Rb2UB2O7 (#15)
functional: r2SCAN meta-GGA
electric field gradient Vzz at Rb: 3.74 ×10²¹ V/m²
EFG asymmetry (Rb): 0.53
magnitude of the Rb quadrupole coupling constant: 12.1 MHz
highest pure quadrupole resonance frequency of rubidium: 6.32 MHz
electric field gradient Vzz at U: 82.6 ×10²¹ V/m²
EFG asymmetry (U): 0.03

RbNa2CrO4 (I-42m)
functional: r2SCAN+U
electric field gradient Vzz at Rb: -1.95 ×10²¹ V/m²
EFG asymmetry (Rb): 0.00
magnitude of the Rb quadrupole coupling constant: 6.29 MHz
highest pure quadrupole resonance frequency of rubidium: 3.14 MHz
electric field gradient Vzz at Na: 1.94 ×10²¹ V/m²
EFG asymmetry (Na): 0.00

Tl2CeAcSe4 (#10)
functional: r2SCAN+rVV10 shifted to the HSE06 gap
calculated optical absorption onset relative to Eg: 1.45 eV
optical absorption edge at 10 μm⁻¹ (direct transitions only): 4.30 eV
α_direct at λ = 589 nm: 0.00 per μm
ideal PCE at 0.5 μm absorber thickness (direct transitions only): 3.7 %

BiOF (Pnma)
functional: r2SCAN+rVV10
number of electrons in occupied 2p states per F atom: 5.7
mean energy of the filled fluorine 2p states measured from the valence band edge: -3.60 eV

PuCdSb2 (#129)
functional: r2SCAN+rVV10
⟨q_Bader⟩(Pu): 1.22 e
⟨q_Bader⟩(Cd): 0.07 e
⟨q_Bader⟩(Sb): -0.64 e

Cs2B12Br12 (R-3)
functional: r2SCAN+rVV10
volume per atom: 24.9 Å³/atom

HgMn4PaS8 (R3m)
functional: r2SCAN meta-GGA
density of states at the Fermi energy including spin-orbit interaction: 0.30 per eV per atom

Y3Mg3Ir2Pd (#189)
functional: r2SCAN meta-GGA
C_abs/V of a small sphere in water (400–700 nm): 17 μm²/μm³
C_abs/V of a small sphere in water (700–1350 nm): 4.5 μm²/μm³

Ca2LaAg2Sn2 (#166)
functional: r2SCAN meta-GGA
reflectivity at 450 nm: 43 %
reflectivity at 550 nm: 54 %
reflectivity at 633 nm: 46 %
reflectivity at 650 nm: 46 %

C12H16O2 (#2)
functional: r2SCAN+rVV10
DOS effective mass md* of the conduction band: 3.7 mₑ
Nc at 300 K: 1.8e+20 cm^-3
splitting between the lowest and second-lowest conduction bands: 0.04 eV
effective mass (holes): 14 mₑ
valence-band density-of-states effective mass: 9.1 mₑ
NV (300 K): 6.9e+20 cm^-3

Sc6Sb2As3Te (#12)
functional: r2SCAN meta-GGA
number of electrons in occupied 3d states per Sc atom: 1.8
occupied Sc 3d band center relative to the Fermi level: -2.76 eV
number of electrons in occupied 5s states per Sb atom: 1.6
occupied Sb 5s band center relative to the Fermi level: -9.57 eV
number of electrons in occupied 5p states per Sb atom: 4.0
occupied Sb 5p band center relative to the Fermi level: -2.64 eV

Tl4PuS4 (C2/m)
functional: r2SCAN+rVV10
hole effective mass mh* at 4° from [100]: 0.62 mₑ
b-axis hole effective mass: 0.77 mₑ
hole mass 4° off the ab-plane normal: 5.8 mₑ